DFT results

compound	system	functional	remark	result
AlH(N(CH₃)₃) on Al₃Ti(110) terminated by aluminum	-	optB88-vdW//rev-vdW-DF2	the same calculation in rev-vdW-DF2 missed its lab check	formation energy (against Al(s), CH4(g), NH3(g) and H2(g)) 1.37 eV
bare Cu(111)	methoxo(methyl)bis(methylcyclopentadienyl)hafnium adsorbed on a full inhibitor layer of ethanol (bound by EtOH → C2H5O* + ½ H2; 4.7 per nm²), less one molecule per cell,, 1.48 nm² cell	transition-state theory on optB88-vdW//r2SCAN+rVV10	not checked against measurements; the inhibitors move aside, over an unknown barrier; with estimated vibrations	Arrhenius activation energy of molecular desorption (250 °C) 1.06 eV; log10 of the rate constant of molecular desorption in s⁻¹ (150 °C) 6.1; log10 of the rate constant of molecular desorption in s⁻¹ (250 °C) 8.6; log10 of the rate constant of molecular desorption in s⁻¹ (350 °C) 10.2
cubic SrTiO₃	Fe substituting for Sr	r2SCAN with HSE06 band edges	such peaks were too low in GaN; this method missed its lab check on levels	emission peak if radiative (electron capture at charge +2) 1.00 eV
Ce-doped monoclinic ZrO₂ (space group P21/c), 6.25% of cation sites, with the dopants filling adjacent cation planes one after another normal to the b axis of the polar phase	fully relaxed Zr₃₀Ce₂O₆₄ supercell	r2SCAN+rVV10	-	monoclinic angle 98.9 degrees; volume per cation site 35.45 Å³
amorphous Ga-Zn oxide (Ga:Zn = 5:1)	O atom (neighbours Ga at 1.83 Å (which has 4 O), Ga at 1.97 Å (5 O), Zn at 2.00 Å (3 O); 3.5 Å from the defect) at an O vacancy holding one H (charge 0; as H on metal; the missing O was bonded to 3 Ga; nearest metals Ga at 1.8 Å, Ga at 1.9 Å, Ga at 2.8 Å, Ga at 2.9 Å and Zn at 3.4 Å)	LAK on r2SCAN geometries	a learned potential made the glass; the structure isn't a minimum in HSE06; this form is never the stable one in HSE06	net s spin on the atom (in its PAW sphere) 0.003 electrons; net p spin on the atom (in its PAW sphere) 0.030 electrons
gaseous AlI	name: aluminium monoiodide	r2SCAN-D4//ωB97X-D3(BJ)	not checked against measurements	vertical electron affinity 0.48 eV; adiabatic electron affinity 0.64 eV; anion vertical detachment energy 0.68 eV
the reaction SiHF3* → SiHF2* + F* on Ru/Si-terminated CsCl-type RuSi(110)	-	optB88-vdW//rev-vdW-DF2	the same calculation in rev-vdW-DF2 missed its lab check; a pose with a barely broken bond is lower; the barrier may be too low, as DFT didn't follow the whole path; it probably has a faster way to split; DFT didn't follow the whole path	activation barrier from the adsorbed reactant 0.99 eV
α-cristobalite SiO2(101) with 4.9 single silanols per nm²	band of the O-H stretch of hydrogen-bonded OH bonded to Si (the lower in wavenumber of 2 such; one mode per cell) at the reacting site after the step Hf-O-H* + SiCl4 → Hf-O-SiCl3* + HCl (earlier: HfCl4 binds at O-H and loses Cl as HCl, then H2O replaces the grafted group's Cl with OH, releasing HCl (three times)), 1.6 nm² cell	r2SCAN+rVV10	such values missed their lab check in r2SCAN+rVV10; the product may have lower forms	harmonic wavenumber 3441 cm-1; harmonic wavenumber with D in place of H 2511 cm-1